transition-state theory on optB88-vdW//r²SCAN+rVV10 run on amorphous SiO2 with 4.1 OH per nm², hydridodimethylaluminium adsorbed, 1.45 nm² cell (remark: not checked against measurements; one patch of a glass that a learned potential made; the slab has a lower form) finished: Arrhenius parameter E_a of molecular desorption at 250 °C = 1.21 eV, base-10 logarithm of the rate constant for desorption of the intact molecule in s⁻¹ at 150 °C = 3.8, base-10 logarithm of the rate constant for desorption of the intact molecule in s⁻¹ at 250 °C = 6.5, base-10 logarithm of the rate constant for desorption of the intact molecule in s⁻¹ at 350 °C = 8.4, base-10 logarithm of the rate constant for desorption of the intact molecule in s⁻¹ at 450 °C = 9.7
transition-state theory on optB88-vdW//r²SCAN+rVV10 run on a-HfO2 with an OH site density of 6.7 sites/nm², H2O adsorbed on a full inhibitor layer of isopropanol (bound by iPrOH + OH* → C3H7O* + H2O; 5.0 per nm²), slab cell with a surface area of 1.19 nm² (remark: r2SCAN+rVV10 missed its lab check on layers' densities and losses; one patch of a glass that a learned potential made) finished: Arrhenius parameter E_a of molecular desorption at 250 °C = 0.73 eV, base-10 logarithm of the rate constant for desorption of the intact molecule in s⁻¹ at 150 °C = 7.9, base-10 logarithm of the rate constant for desorption of the intact molecule in s⁻¹ at 250 °C = 9.6, base-10 logarithm of the rate constant for desorption of the intact molecule in s⁻¹ at 350 °C = 10.7, base-10 logarithm of the rate constant for desorption of the intact molecule in s⁻¹ at 450 °C = 11.5